First-principles data

## gas-phase reaction SiCl3OH → SiCl2OH + Cl
a collision-limit estimate on PBE0-D3(BJ) with Lindemann falloff results
remark: not checked against measurements
log10 of an upper bound on the rate constant in s⁻¹ (300 °C, in 100 Pa of N2): -24.1

## gas-phase ion-pair formation e⁻ + Ir(allyl) → Ir⁻ + allyl⁺ + e⁻
B2GP-PLYP-D3(BJ)//ωB97X-D3(BJ) results
remark: not checked against measurements; includes a large, rough spin-orbit shift
thermochemical threshold energy at 0 K: 9.83 eV

## polar o-Hf₀.₅Zr₀.₅O₂ with 6.25% of the cations replaced by Sc and 1.56% of the O sites left vacant as compensation, (001) film at +1% biaxial strain, one quasi-random Hf15Zr15Sc2O63 cell, single domain, axis 1 the long one and 3 along the polarization as counted from fluorite
DFT (r2SCAN) results
remark: not checked against measurements
elastic constant C11: 305 GPa
elastic constant C22: 378 GPa
elastic constant C33: 376 GPa
elastic constant C23: 119 GPa
elastic constant C13: 89 GPa
elastic constant C12: 107 GPa

## gas-phase reaction TeCl(OEt) → TeCl + OEt
ωB97M-V//PBE0-D3(BJ) results
remark: not checked against measurements; spin-orbit coupling is treated only roughly
bond dissociation enthalpy at 298 K: 211.6 kJ/mol
Gibbs energy of reaction at 298 K and 1 bar: 163 kJ/mol
Gibbs energy of reaction at 500 K and 1 bar: 129 kJ/mol
Gibbs energy of reaction at 700 K and 1 bar: 95 kJ/mol

## substitutional N on the O site in amorphous In-Zn-O (In:Zn = 1:1), at an O site originally bonded to Zn at 1.92 Å, Zn at 1.96 Å, Zn at 2.04 Å, In at 2.21 Å
DFT (r2SCAN) results
remark: a learned potential made the glass; not checked against measurements, and a related check on crystals missed; a single hole may be bound too weakly; one site in one model; includes a lasting rearrangement of the glass; in a larger cell the conduction band may take its electrons
effective correlation energy U: -0.08 eV

## splitting of surface-bound HCHO into surface-bound CH₂ and one oxygen adatom on the (001) face of beta-Mo₂N terminated by molybdenum and nitrogen
harmonic transition-state theory on optB88-vdW//rev-vdW-DF2 results
remark: the same calculation in rev-vdW-DF2 missed its lab check on barriers
log10 of the forward rate constant in s⁻¹ (200 °C): 3.3
log10 of the forward rate constant in s⁻¹ (300 °C): 5.0
log10 of the forward rate constant in s⁻¹ (400 °C): 6.3
log10 of the backward rate constant in s⁻¹ (300 °C, per site at unit coverages): -0.4
log10 of the reaction probability per collision from the gas (300 °C): 0.0

## bare TiN(100) surface, reaction BuCHCH2 → C6H11* + H* (by C-H scission, on the surface's metal atoms; BuCHCH2 = 1-hexene), 1.16 nm² cell, gas at 10 Pa
transition-state theory on rev-vdW-DF2//r2SCAN+rVV10 results
remark: this method missed its lab check on sticking probabilities; assumes that the H is carried off; crowded by its periodic images
log10 of the net rate per site in s⁻¹, ignoring competing reactions (150 °C): -7.4
log10 of the net rate per site in s⁻¹, ignoring competing reactions (250 °C): -6.1
log10 of the net rate per site in s⁻¹, ignoring competing reactions (350 °C): -5.2
log10 of the net rate per site in s⁻¹, ignoring competing reactions (450 °C): -4.6

## IrAl (space group Pm-3m), antisite disorder, long-range order parameter 0.00, where 1 is ordered and 0 random, atoms at rest, averaged over directions
LDA + Kubo-Greenwood on PBEsol geometries results
remark: not checked against measurements; the lattice partly rebuilt itself on relaxing; a cell changed shape, which a film might not allow
residual resistivity: 222 μΩ cm

## gas-phase dissociative electron attachment e⁻ + ZnMe(nPr) → ZnMe + nPr⁻
ωB97M-V//ωB97X-D3(BJ) results
remark: not checked against measurements
thermochemical threshold energy at 0 K: 2.99 eV

## melt-quenched amorphous InGaZnO₄ (quench rate 270 K/ps), Ga atom (neighbours O at 1.84, 1.85, 1.85 and 1.89 Å; nearest metal Ga at 3.06 Å; 4.18 Å from the defect) at an O vacancy (charge +1; the missing O was bonded to 1 In, 1 Ga and 2 Zn; nearest metals Ga at 1.8 Å, Zn at 2.1 Å, In at 2.3 Å, Zn at 2.7 Å and Ga at 3.5 Å)
HSE06 on r2SCAN geometries results
remark: a learned potential made the glass; it may ionize in a larger cell; this form is never the stable one in HSE06
net s spin on the atom (in its PAW sphere): 0.004 electrons
net p spin on the atom (in its PAW sphere): 0.006 electrons
net d spin on the atom (in its PAW sphere): 0.001 electrons

## Si-I, copper interstitial, in its lowest form at each charge
hybrid DFT (HSE06) results
transition level above valence band (+1/0): 1.04 eV
pressure coefficient of the transition level's height above the valence band (+1/0): -9 meV/GPa
pressure coefficient of the transition level's depth below the conduction band (+1/0): -9 meV/GPa
experimental value: Si (Fd-3m): defect level below the conduction band 0.15 eV (for Cu, donor, interstitial Cu)

## a-InGaZnO (In:Ga:Zn = 1:3:6), O vacancy (charge +1; the missing O was bonded to 2 Ga and 1 Zn; nearest metals Ga at 1.8 Å, Zn at 2.2 Å, Ga at 2.3 Å, Zn at 3.1 Å and Ga at 3.1 Å)
HSE06 on r2SCAN geometries results
remark: not checked against measurements; a learned potential made the glass; it may ionize in a larger cell; this form is never the stable one in HSE06
standard deviation of the whole ESR pattern from In, Ga and H hyperfine splittings: 111.3 mT
standard deviation of the whole ESR pattern from In, Ga and H hyperfine splittings (without the nucleus that adds most): 4.8 mT
participation ratio of the spin (as a share of a cell of about 150 atoms): 0.026

## the reaction Al(CH3)2Cl* → Al(CH3)2* + Cl* on Al-terminated Al3Ti(110)
RPBE//rev-vdW-DF2 results
remark: an adsorbate has partly split; only an estimate, as no saddle converged; the top lies below the separated reactants or products
activation barrier from the adsorbed reactant: -0.07 eV

## a free-standing (010) film of 6 cation layers cut from antipolar orthorhombic (Pbca) HfO2, indexed on a 10.0 × 5.2 × 5.0 Å cell, at -1.5% biaxial strain, bare
r2SCAN+rVV10 results
remark: not checked against measurements; the k-mesh can miss a band edge
ionisation energy (mean of both faces): 7.73 eV
electron affinity (mean of both faces): 3.65 eV
theoretical band gap (counting any surface states): 4.09 eV

## gas-phase dissociative ionization e⁻ + GaMe(OSiMe3) → Ga(OSiMe3) + CH3⁺ + 2 e⁻
B2GP-PLYP-D3(BJ)//ωB97X-D3(BJ) results
remark: not checked against measurements
thermochemical threshold energy at 0 K: 10.53 eV

## cubic intermetallic Al₃Sc (space group Pm3̄m, no. 221), N trapped at a vacancy of Sc, N next to 4 Al and 1 Sc
r2SCAN+rVV10 on rescaled r2SCAN geometries results
remark: not checked against measurements
binding energy of interstitial N to the vacancy (positive if they attract, without zero-point energy): 0.27 eV
binding energy of interstitial N to the vacancy (positive if they attract, with zero-point energy from r2SCAN): 0.27 eV

## step in which adsorbed Al(C₂H₅)₃Cl and adsorbed CoCl react to give adsorbed Al(C₂H₅)₂Cl and adsorbed Co(C₂H₅)Cl on Al/Co-terminated CoAl(110)
harmonic transition-state theory on rev-vdW-DF2 results
remark: this method missed its lab check on barriers; the program warned about an electronic state; the path may rise further; the barrier may be far too high, as the path may not begin at the reactant's lowest pose; only an estimate, as no saddle converged; further bonds break past the saddle
log10 of the forward rate constant in s⁻¹ (200 °C, per site at unit coverages): 0.9
log10 of the forward rate constant in s⁻¹ (300 °C, per site at unit coverages): 3.4
log10 of the forward rate constant in s⁻¹ (400 °C, per site at unit coverages): 5.1
log10 of the backward rate constant in s⁻¹ (300 °C, per site at unit coverages): -2.3

## gas-phase reaction Pt(MeCp)Me3 + H2O → Pt(MeCp)Me2(OH) + CH4
ωB97M-V//PBE0-D3(BJ) results
remark: not checked against measurements
reaction enthalpy at 298 K: 31.1 kJ/mol
Gibbs energy of reaction at 298 K and 1 bar: 35 kJ/mol
Gibbs energy of reaction at 500 K and 1 bar: 37 kJ/mol
Gibbs energy of reaction at 700 K and 1 bar: 38 kJ/mol

## aqueous cleavage of the Si-O bond of Si(OH)-O at a corner of the cage Si4O6, whose other corners bear H (a cluster model of SiO2) by HF with H3O⁺, 3 further explicit waters, etchant at 1 mol/L, its parts already together, associative path
ωB97M-V/SMD//B3LYP-D4 results
remark: this method missed its lab check
Gibbs energy barrier at 25 °C (largest rise from the reactants or any minimum reached first): 48.6 kJ/mol
log10 of the Eyring rate per bond in s⁻¹ (25 °C, 1 mol/L of preassociated etchant): 4.3

## GeH4 adsorbed on hydroxylated monoclinic ZrO2(-111), with 4.5 bridging OH per nm², coverage 0.75 per nm², intact
r2SCAN+rVV10 results
remark: not checked against measurements
adsorption energy (negative if bound): -0.41 eV

## Al–ligand bond cleavage in Al(CH₃CH(CH₃)O)I2* yielding AlI₂* + CH₃CH(CH₃)O* on the Al-terminated γ-TiAl (110) facet
harmonic transition-state theory on rev-vdW-DF2 results
remark: this method missed its lab check on barriers
log10 of the forward rate constant in s⁻¹ (200 °C): 4.9
log10 of the forward rate constant in s⁻¹ (300 °C): 6.4
log10 of the forward rate constant in s⁻¹ (400 °C): 7.4
log10 of the backward rate constant in s⁻¹ (300 °C, per site at unit coverages): 8.8
log10 of the reaction probability per collision from the gas (300 °C): 0.0

## production of OH⁻ plus PdO by dissociative attachment of a free electron to vapor-phase PdO(OH)
PBE0-D3(BJ)//ωB97X-D3(BJ) results
remark: not checked against measurements
thermochemical threshold energy at 0 K: 1.17 eV

## pseudomorphic Zr on clean TiN(100)
RPBE results
remark: the same calculation in r2SCAN+rVV10 missed its lab check on wetting
energy per atom to add monolayer 1 from the unstrained bulk metal (negative if it wets): 0.17 eV
energy per atom to add monolayer 2 from the unstrained bulk metal: 0.10 eV
energy per atom to add monolayer 3 from the unstrained bulk metal: 0.03 eV
change in surface energy from the first monolayer, against the bulk metal: 0.31 J/m²
binding energy per atom of the first monolayer against free atoms (positive if bound): 5.49 eV

## hexagonal aluminum nitride (AlN) (space group P6₃mc, no. 186), cleavage through a sheet of Ga on Al sites in the (10-10) plane, wurtzite structure, 1.62 Ga per nm² or 1 per 4 primitive cells of the plane, neutral cell, cut between atomic planes 1.79 Å apart, with Al and N outermost on both sides
DFT (r2SCAN) results
rigid separation energy (rigidly separated, far apart): 5.888 J/m²

## cubic Ir (space group Fm3̄m, no. 225), Al-N pair (Al on Ir's site and interstitial N), 108-site supercell, 4.22 Å apart, sharing 1 host neighbour, N beside 4 Ir
DFT (r2SCAN) results
remark: not checked against measurements; the interaction reaches far, so further shells and periodic images may matter
binding energy (positive if they attract): 0.087 eV

## bare (110)-oriented tungsten surface, C atom (in CO; bonded to O, and to 4 W of the surface) of reacted tricarbonyl(1,3-cyclohexadiene)ruthenium (split into C8H8O2Ru (on W) and CO (on W)), coverage 0.88 per nm²
RPBE ΔSCF on r2SCAN+rVV10 geometries results
remark: its lab check passed, but had no case like this; other products may be lower
core-level C 1s binding energy (from the Fermi level, calibrated to one measured line): 284.75 eV

## non-crystalline In-Zn oxide of metal composition In:Zn = 5:1, O atom (bonded to 3 In; 2.86 Å from the defect) at an O vacancy holding two H (charge 0; as two H on metals; the missing O was bonded to 3 In; nearest metals In at 2.0 Å, In at 2.1 Å, In at 2.3 Å, In at 2.8 Å and In at 3.3 Å)
HSE06 on r2SCAN geometries results
remark: such values missed their lab check; a learned potential made the glass
quadrupole coupling C_Q of ¹⁷O: 5.94 MHz

## β-Si3N4(0001) with 6.0 NH2 and 6.0 NH per nm², Cl atom (bonded to Al; accepting 2 H bonds from N) of intact adsorbed AlMe2Cl, coverage 0.67 per nm²
HSE06 ΔSCF on r2SCAN+rVV10 geometries results
remark: not checked against measurements
core-level Cl 2p3/2 binding-energy shift (relative to Cl bonded to Al in gaseous AlMe2Cl): -2.77 eV

## CH₂NCH₂* → CH₂N* + CH₂* reaction on silicon-terminated PtSi(011) (axes b < a < c)
r2SCAN+rVV10//rev-vdW-DF2 results
remark: not checked against measurements
reaction energy (each species adsorbed separately): -0.04 eV

## gas-phase reaction Si(CH3)3(N(CH3)2) + Si(OH)(NH2)3 → Si(CH3)3(OSi(NH2)3) + HN(CH3)2, second reactant: a molecular model of a silanol on nitride; surface modeled: silicon nitride
transition-state theory with Eckart tunneling on ωB97M-V//ωB97X-D3(BJ) results
remark: not checked against measurements
log10 of the reaction probability per collision (100 °C, high-pressure limit): -15.3
log10 of the reaction probability per collision (200 °C, high-pressure limit): -13.8
log10 of the reaction probability per collision (300 °C, high-pressure limit): -12.8
log10 of the reaction probability per collision (400 °C, high-pressure limit): -12.0

## SiClF₃(a) → SiF₃(a) + Cl(a) on the Si-terminated (101̄2) face of NbSi₂
rev-vdW-DF2 results
remark: not checked against measurements
reaction energy (each species adsorbed separately): -0.95 eV

## amorphous HfF4, reaction Hf(HCOO)3* + F* + HCOOH(g) → Hf(HCOO)4* + HF(g) at a top Hf atom (originally bonded to 6 F), 1.39 nm² cell
ωB97M-V//r2SCAN+rVV10 results
remark: not checked against measurements; one site of one small amorphous model
reaction energy of the ligand's uptake: -0.03 eV